Calculated properties

crystal, space group, system, method, remark, result
URe2, Cmcm, "+3% biaxial strain in the (001) plane, other dimensions held", HSE12s, -, calculated energy band gap 0.0 eV
Al₅Cu₆Ta, "Cmmm, orthorhombic", -, MACE-MPA-0 (machine-learned potential), -, volume per atom 14 Å^3/atom
YTaN2O, P21/c, -, PBEsol, -, volume per atom 12 Å^3/atom
BaBiAsO6, P312, -, PBEsol, -, total (electronic + ionic) dielectric constant 12
WMo5N3, P3m1, +3% biaxial strain in the (0001) plane, OFR2, -, electronic density of states near the Fermi level (within about 0.2 eV) 0.637 states/eV per atom
Cs4IrS4, C2/m, +1.5% uniaxial strain along [100], revPBE0, not the ground state, calculated energy band gap 1.7 eV
GaZnNiRh, "F4̄3m, cubic", -, PBEsol, -, electronic density of states near the Fermi level (within about 0.2 eV) 0.510 states/eV per atom; mean Fermi speed 4.545 10⁵ m/s
Al₂MnCr, "P4/mmm, tetragonal", -, LDA, -, magnetic moment per atom 0.6 Bohr magnetons per atom
Pt₃S₂Se₂Te₂, "P3m1, trigonal", -1.5% uniaxial strain along [11-20], r2SCAN+rVV10, -, electronic density of states near the Fermi level (within about 0.2 eV) 0.182 states/eV per atom; total energy per atom referenced to zero strain 1.457 meV atom⁻¹; uniaxial stress σ (positive in tension) -1.551 GPa
BiSn₂LaO₆, "R3̄, rhombohedral", +0.5% uniaxial strain along [11-20], r²SCAN, -, cell length a 6.414 Å; c lattice constant 14.00 Å; ρ 6.774 g/cm3; average nearest-neighbor distance ⟨dNN⟩ 2.175 Å; shortest Sn–neighbor distance in the first coordination shell 2.229 Å; longest Sn–X distance (X = first-shell neighbor) 2.241 Å
Ga3B5N6Sb2, Pm, at 7.5 GPa, PBEsol, -, cell length a 4.971 Å; cell length b 5.259 Å; c lattice constant 6.934 Å; ρ 5.412 g/cm3; average nearest-neighbor distance ⟨dNN⟩ 1.614 Å; shortest B–neighbor distance in the first coordination shell 1.383 Å
TaMo8, I4/mmm, at 1.5 GPa, PBEsol, "doubtful: the k-mesh, or the interpolation on it, may be too coarse", electronic density of states near the Fermi level (within about 0.2 eV) 0.553 states/eV per atom
TlLaS₂, "R3̄m, rhombohedral", on the lattice of ErTlS2, HISS, -, "calculated direct gap Eg,dir 2.810 eV"
Li2PbNb2O7, I4/mmm, -, SevenNet-0 (machine-learned potential), -, lowest optical-branch frequency at the BZ center (negative for an imaginary mode) -129.4 cm⁻¹
Cd₂GeSe₄, "I4̄2m, tetragonal", -, r²SCAN, -, ΘD (elastic) 176.5 K
GaInHf₆N, "P3m1, trigonal", -, vdW-DF-C09, -, electronic density of states near the Fermi level (within about 0.2 eV) 0.957 states/eV per atom
MoHf₄C₂N₃, "I4mm, tetragonal", -, SevenNet-l3i5 (machine-learned potential), -, C11 457.3 GPa; C12 234.6 GPa; C13 154.2 GPa; C33 231.5 GPa; C44 -7.28 GPa
OsCs₃O₄, "I4/mmm, tetragonal", -, r²SCAN, -, magnetic moment per atom 0.1 Bohr magnetons per atom
VNb₃O₁₀, "P1, triclinic", -1.6% biaxial strain in the (001) plane, HSE06, -, calculated energy band gap 3.4 eV
AuCs₂As, "Cmcm, orthorhombic", -, PET-OMat-S (machine-learned potential), -, formation energy per atom -0.5 eV atom⁻¹
Ce2Se2BrCl, P-4m2, -1% uniaxial strain along [001], PBEsol+SOC, -, magnetic moment per atom 0.3 Bohr magnetons per atom
CuO, "P4₂/mmc, tetragonal", +3% shear strain between [001] and [100], PBEsol+DMFT, -, long-time d-shell moment in the paramagnet (maximum over sites) 0.832 Bohr magnetons; maximum instantaneous local moment of a d shell 0.937 Bohr magnetons
TaZrMg₂N₄, "Imma, orthorhombic", Imma order with 46% unlike pairs, PET-OMat-S (machine-learned potential), -, E − E(P2/m ordering) -2.359 meV atom⁻¹
VGaMg₂O₆, "R3, rhombohedral", -, PBEsol, -, ΘD (elastic) 627.4 K